DFT results

compound & symmetry & case & lab value & theory & remark & result \\
\hline
orthorhombic CrZr2VN4(110) slab & Imma & - & - & DFT-r2SCAN & - & surface energy 1.36 J/m2 \\
Na2Zn2Al7P9 & P3m1 & - & - & a learned potential, on slabs that it relaxed and DFT didn't & - & mean surface energy of the equilibrium shape, from slabs that a learned potential relaxed and DFT didn't 0.92 J/m²; share of the equilibrium shape on its main form of face, from slabs that a learned potential relaxed and DFT didn't 40 %; flatness of the equilibrium shape, from slabs that a learned potential relaxed and DFT didn't 1.33; elongation of the equilibrium shape, from slabs that a learned potential relaxed and DFT didn't 1; sphericity of the equilibrium shape, from slabs that a learned potential relaxed and DFT didn't 0.86 \\
Cu3AsTe4 & I-42m & - & - & r2SCAN+rVV10 & - & energy of formation -0.04 eV/atom \\
orthorhombic SrCa(CO3)2(101) slab & Pmc2_1 & - & - & DFT-r2SCAN & - & surface energy 0.79 J/m2 \\
MgRe2N4 & Pbcn & - & - & DFT-r2SCAN & - & volume 10.7 Å³/atom \\
Ta4BeSi3As4 & P-4m2 & - & - & DFT-r2SCAN & - & volume 15.8 Å³/atom \\
tetragonal Sr12Ga4Al10O32Te & I-4 & - & - & DFT-r2SCAN & - & energy of formation -3.03 eV/atom \\
tetragonal Pt4In & P4/m & - & - & DFT-r2SCAN & - & bulk modulus 229 GPa \\
trigonal Sc2TiN3(10-12) slab & P-3m1 & - & - & DFT-r2SCAN & - & surface energy 1.39 J/m2 \\
tetragonal CsZr3Te2 & P4/nmm & - & - & r2SCAN+rVV10 & - & volume 38.5 Å³/atom \\
triclinic Mg4Be7SiTe12 & P1 & - & - & HSEsol & - & volume 25.5 Å³/atom \\
C54 TiGe2(311) slab & Fddd & - & - & PET-MAD, on structures that it relaxed and DFT didn't & on (311), next to Ge and Ti & barrier to splitting gaseous H2 by a learned potential, which relaxed the structures 0.13 eV; barrier to splitting adsorbed H2 by a learned potential, which relaxed the structures 0.64 eV; transition-state energy for splitting H2 by a learned potential, which relaxed the structures 0.13 eV; energy of H2's fragments side by side by a learned potential, which relaxed the structures 0.07 eV \\
orthorhombic Na2HfGeO5 & Cmc2_1 & start: r²SCAN & - & G₀W₀@r2SCAN & - & least direct gap by G0W0 from r2SCAN 6.01 eV; excess of the least direct gap over the band gap by G0W0 from r2SCAN 0.03 eV \\
triclinic NaLi3MoO5 & P-1 & - & - & r2SCAN+U & - & energy of formation -2.16 eV/atom \\
triclinic Ca3MgCdO5 & P1 & - & - & DFT-r2SCAN & - & bulk modulus 128 GPa \\
orthorhombic Sb2Te3 & Pnma & - & Sb2Te3 (rhombohedral, R-3m): density 6.5 g/cm³ & r2SCAN+D4 & - & density 6.11 g/cm³; energy above competing phases 29 meV/atom \\